Calculated properties

| Compound | Symmetry | Functional | Result |
|---|---|---|---|
| YSc2InN4 | I-4m2, No. 119 | PBEsol | elastic stiffness coefficient c13 113.9 GPa; elastic stiffness coefficient c33 344.0 GPa; elastic stiffness coefficient c44 134.9 GPa; Voigt-Reuss-Hill Poisson ratio ν_VRH 0.227; longitudinal sound speed in the polycrystalline material 7.782 km/s; transverse acoustic velocity v_T in polycrystalline form 4.626 km/s |
| In2SnF4 | I4/mmm, No. 139 | rVV10 | elastic stiffness coefficient c13 18.50 GPa; elastic stiffness coefficient c33 32.69 GPa; elastic stiffness coefficient c44 17.07 GPa; Voigt-Reuss-Hill Poisson ratio ν_VRH 0.282 |